Simulation summary

SnGe2As3 (space group C2/m) by optB86b-vdW -> calculated density 5.43 g/cm3, D(EF) 0.01 per eV per atom
Mg2Mn3CrO8 (space group C2/m) by r2SCAN -> highest magnetic moment on any atom 3.25 μB, μ0M 0.08 T, magnetic energy difference ΔE = E_other − EFM (lowest-energy other order) -70 meV per magnetic atom
AlCr3O6 (space group R3, rhombohedral) by PBE -> volume 9.5 Å3/atom
LuZnF5 (space group I-4m2, tetragonal) by HSE06 -> ΔEf -3.44 eV per atom
LaCl2F (space group C2/c, monoclinic) by r2SCAN -> calculated density 3.94 g/cm3, energy above the convex hull of competing phases 20 meV atom⁻¹, atomisation energy per atom 5.20 eV per atom
Ba2AgBi (space group Fm-3m, cubic) by r2SCAN+rVV10 -> volume 36.4 Å3/atom
Ca3MnN3 (space group Cmcm, orthorhombic) by r2SCAN -> calculated density 3.39 g/cm3, energy above the convex hull of competing phases -50 meV atom⁻¹, atomisation energy per atom 4.45 eV per atom
K2AgCoF6 (space group Fm-3m, cubic) by HSE06 -> calculated bandgap 3.60 eV